crystal, symmetry, functional, result
ZnBrCl, I212121, r²SCAN, magnetization M 0.00 μB/atom
Sr8Al12AsO24I, P-43m, r²SCAN, compression modulus 81 GPa
Sr3IrO6, R-3c, r²SCAN, shear modulus 47 GPa; elastic modulus 121 GPa
SmZnAsO, R-3m, HSEsol, density 7.18 g cm⁻³; decomposition energy ΔEd (compound minus competing phases) 14 meV atom⁻¹